* Co5 Mo2 Rh1 [Amm2], +3% biaxial strain in the (010) plane: HSE06 density of states within about 0.2 eV of the Fermi level 0.466 states/eV per atom, spin polarisation near the Fermi level 17.90 %, largest spin moment on one atom 1.892 μB
* Cd1 Pb4 S5 [I4/mmm], +1% uniaxial strain along [100]: HSE06 lattice constant c 29.33 Å, density 7.081 g/cm³, mean distance to the nearest neighbour 2.721 Å, shortest distance from S to its first shell of neighbours 2.594 Å, longest distance from S to its first shell of neighbours 3.296 Å, mean transverse strain -0.281 %
* Sr2AgTl [P21/m]: r²SCAN elastic Debye temperature 109.6 K
* Mg2 O3 Ta1 [Immm], on the lattice of Mg2VO3: HSE06 (remark: doubtful: a missing or small moment may come from starting with too little spin, or none) theoretical band gap 0.00 eV